Calculated properties

MoHOF₃* dissociation to MoOF₃* + H* at the (110) surface of molybdenum by rev-vdW-DF2 (remark: this method missed its lab check) → transition-state energy relative to the adsorbed reactant 0.27 eV
the reaction CHCCCH2CHCO* → CHCCCH2CHC* + O* on Rh(211) by rev-vdW-DF2 (remark: this method missed its lab check) → transition-state energy relative to the adsorbed reactant 0.90 eV
AlHBr₂(a) → AlBr₂(a) + H(a) on the Al-terminated (110) face of Al₃Ti by optB88-vdW//rev-vdW-DF2 (remark: the same calculation in rev-vdW-DF2 missed its lab check) → transition-state energy relative to the adsorbed reactant 0.41 eV, ETS relative to the gas-phase reactant -1.65 eV
surface reaction CH(a) → C(a) + H(a) on the Ir(111) facet by r²SCAN+rVV10//rev-vdW-DF2 (remark: the same calculation in rev-vdW-DF2 missed its lab check) → transition-state energy relative to the adsorbed reactant 1.05 eV
the reaction CH3NH* → CH3N* + H* on Ni/Si-terminated NiSi(111) by r²SCAN+rVV10//rev-vdW-DF2 (remark: the same calculation in rev-vdW-DF2 missed its lab check) → transition-state energy relative to the adsorbed reactant 0.79 eV
AlH(CH₃)F(ads) → AlH(CH₃)(ads) + F(ads) on Al-terminated γ-TiAl(110) by optB88-vdW//rev-vdW-DF2 (remark: the same calculation in rev-vdW-DF2 missed its lab check) → transition-state energy relative to the adsorbed reactant 0.46 eV, ETS relative to the gas-phase reactant -1.35 eV
the reaction W(CH3)6* → W(CH2)(CH3)5* + H* on Si-terminated tetragonal WSi2(112) by optB88-vdW//rev-vdW-DF2 (remark: the same calculation in rev-vdW-DF2 missed its lab check; only an estimate, as no saddle converged) → transition-state energy relative to the adsorbed reactant 0.73 eV, ETS relative to the gas-phase reactant 0.00 eV
elementary step Ir(CH₂CHCH₂)₃* → Ir(CH₂CHCH₂)₂* + CH₂CHCH₂* on IrAl(110) with mixed Al/Ir termination by r²SCAN+rVV10//rev-vdW-DF2 (remark: the same calculation in rev-vdW-DF2 missed its lab check; only an estimate, as no saddle converged) → transition-state energy relative to the adsorbed reactant 0.76 eV, ETS relative to the gas-phase reactant -0.22 eV
the reaction RuO(chd)* → RuO* + chd* on Ru(10-11), chd: 1,3-cyclohexadiene by RPBE//rev-vdW-DF2 (remark: the path may rise further; only an estimate, as no saddle converged) → transition-state energy relative to the adsorbed reactant 0.75 eV
reaction Ti(CH3CH(CH3)O)3(NH3)* → Ti(CH3CH(CH3)O)2(NH3)* + CH3CH(CH3)O* on N/Ti-terminated TiN(100) by RPBE//rev-vdW-DF2 → transition-state energy relative to the adsorbed reactant 1.23 eV
reaction Sc(Me-amd)Cp2* → ScCp2* + Me-amd* on Al/Sc-terminated Al3Sc(111), Me-amd: N,N'-dimethylacetamidinate by optB88-vdW//rev-vdW-DF2 (remark: the same calculation in rev-vdW-DF2 missed its lab check; only an estimate, as no saddle converged) → transition-state energy relative to the adsorbed reactant 0.25 eV, ETS relative to the gas-phase reactant -1.06 eV
elementary step CCCCC* → CCC* + C2* on NiAl(110) with mixed Al/Ni termination by optB88-vdW//rev-vdW-DF2 (remark: the same calculation in rev-vdW-DF2 missed its lab check) → transition-state energy relative to the adsorbed reactant 1.17 eV
the reaction N(CH3)2* → CH3NCH2* + H* on Si-terminated tetragonal MoSi2(112) precovered with 1.6 N(CH3)2 per nm², 1.24 nm² cell by RPBE//rev-vdW-DF2 → transition-state energy relative to the adsorbed reactant 1.22 eV, Ea of the reverse step, with the products adsorbed apart as the reference 0.86 eV, ΔΔE_TS (covered − clean, each vs. gas phase) 0.26 eV
SiCl₂(a) → SiCl(a) + Cl(a) on the Si-terminated (110) face of Mo₃Si by RPBE//rev-vdW-DF2 → transition-state energy relative to the adsorbed reactant 0.31 eV, ETS relative to the gas-phase reactant -1.35 eV
cleavage of SiI₃CH₂CHCH₂* into CH₂CHCH₂* and SiI₃* on MnP-type RhSi(011) terminated by Si (axis convention b < a < c) by optB88-vdW//rev-vdW-DF2 (remark: the same calculation in rev-vdW-DF2 missed its lab check; a reactant or product has no intact minimum) → transition-state energy relative to the adsorbed reactant 0.91 eV, ETS relative to the gas-phase reactant -0.68 eV
reaction Si(CH3)(N(C(CH3)(NCH(CH3)2))(CH(CH3)2))* → SiN(C(CH3)(NCH(CH3)2))(CH(CH3)2)* + CH3* on Cu(111) by optB88-vdW//rev-vdW-DF2 (remark: the same calculation in rev-vdW-DF2 missed its lab check) → transition-state energy relative to the adsorbed reactant 1.27 eV
CH₂NCH₂(a) → CH₂N(a) + CH₂(a) at the Si-terminated NiSi₂(111) surface by optB88-vdW//rev-vdW-DF2 (remark: the same calculation in rev-vdW-DF2 missed its lab check) → transition-state energy relative to the adsorbed reactant 1.35 eV
Al(CH₃)Cl₂(a) → Al(CH₃)Cl(a) + Cl(a) on the Al-terminated (110) face of Al₃Ta by r²SCAN+rVV10//rev-vdW-DF2 (remark: the same calculation in rev-vdW-DF2 missed its lab check) → transition-state energy relative to the adsorbed reactant 0.59 eV, ETS relative to the gas-phase reactant -1.56 eV
the reaction SiN(CH3)2* → N(CH3)2* + Si* on Si-terminated C49-TiSi2(021) (axes a < c < b) by r²SCAN+rVV10//rev-vdW-DF2 (remark: the same calculation in rev-vdW-DF2 missed its lab check) → transition-state energy relative to the adsorbed reactant 0.79 eV
formation of Ta(HCl)(NH₂)Cl₄* from Ta(NH₃)Cl₅* on the N-terminated (10-11) facet of ε-phase TaN by RPBE//rev-vdW-DF2 (remark: only an estimate, as no saddle converged; the top lies below the separated reactants or products) → transition-state energy relative to the adsorbed reactant 2.03 eV
reaction Mo(N(CH3)2)3(NH2)* → Mo(N(CH3)2)2(NH2)* + N(CH3)2* on Mo/N-terminated β-Mo2N(001) by rev-vdW-DF2 (remark: this method missed its lab check; the barrier may be too low, as DFT didn't follow the whole path) → transition-state energy relative to the adsorbed reactant 0.67 eV
P2* ⟶ 2 P* on RuAl(100) with Al termination by RPBE//rev-vdW-DF2 → transition-state energy relative to the adsorbed reactant 0.14 eV
elementary step SiH₂N(CH₃)₂* → N(CH₃)₂* + SiH₂* on CoSi(100) with mixed Co/Si termination by r²SCAN+rVV10//rev-vdW-DF2 (remark: the same calculation in rev-vdW-DF2 missed its lab check; the slab's lower magnetic state isn't used; further bonds break past the saddle) → transition-state energy relative to the adsorbed reactant 1.46 eV
reaction Cu(CF3C(O)CC(CF3)O)(vtms)* → Cu(vtms)* + CF3C(O)CC(CF3)O* on Al-terminated θ-CuAl2(001), vtms: vinyltrimethylsilane, SiC5H12 by RPBE//rev-vdW-DF2 → transition-state energy relative to the adsorbed reactant 0.69 eV
CH₃C(N)NCH(CH₂)CH₂(ads) → CH₃C(N)NCH(CH)CH₂(ads) + H(ads) on CoAl(110) with mixed Al/Co termination by r²SCAN+rVV10//rev-vdW-DF2 (remark: the same calculation in rev-vdW-DF2 missed its lab check; the slab's lower magnetic state isn't used) → transition-state energy relative to the adsorbed reactant 0.50 eV
the reaction Co(CH2CHCH2)(CO)2* → Co(CO)2* + CH2CHCH2* on Co(0001) by r²SCAN+rVV10//rev-vdW-DF2 (remark: the same calculation in rev-vdW-DF2 missed its lab check; its magnetic state may differ from rev-vdW-DF2's) → transition-state energy relative to the adsorbed reactant 0.37 eV
reaction Hf(N(CH3)2)(NH2)* → Hf(N(CH3)2)(NH)* + H* on Hf/N-terminated HfN(100) by RPBE//rev-vdW-DF2 (remark: the program warned about an electronic state; the barrier may be too low, as DFT didn't follow the whole path) → transition-state energy relative to the adsorbed reactant 0.86 eV
decomposition of *CHC to *CH and *C over CsCl-type RuSi(110) with mixed Ru/Si termination by optB88-vdW//rev-vdW-DF2 (remark: the same calculation in rev-vdW-DF2 missed its lab check; a much lower path may exist) → transition-state energy relative to the adsorbed reactant 1.51 eV
the reaction cyclo[C(CH2CH3)(SiH2)CHCHCHCH]* → cyclo[C(CH2CH3)(SiH)CHCHCHCH]* + H* on Ni-terminated δ-Ni2Si(100) (axes b < a < c) by r²SCAN+rVV10//rev-vdW-DF2 (remark: the same calculation in rev-vdW-DF2 missed its lab check) → transition-state energy relative to the adsorbed reactant 0.18 eV